Calculated properties

formula & symmetry & functional & result \\
\hline
rhombohedral Zr$_{2}$Nb$_{3}$N$_{5}$ & R$\bar{3}$m, No. 166 & PET-OMAD-S (machine-learned potential) & elastic stiffness constant C$_{44}$ 189.0 GPa; Poisson's ratio (Voigt–Reuss–Hill average) 0.293; v$_{L}$ (polycrystal) 7.327 km/s; isotropic aggregate V$_{S}$ 3.966 km/s; Debye temperature from elastic constants 593.0 K \\
rhombohedral BAlSb$_{2}$ & R3m, No. 160 & DFT-LDA & elastic stiffness constant C$_{44}$ 39.83 GPa; Poisson's ratio (Voigt–Reuss–Hill average) 0.237; theoretical Vickers hardness (H$_{v}$, empirical model) 6.783 GPa; v$_{L}$ (polycrystal) 5.042 km/s; isotropic aggregate V$_{S}$ 2.959 km/s; Debye temperature from elastic constants 344.6 K \\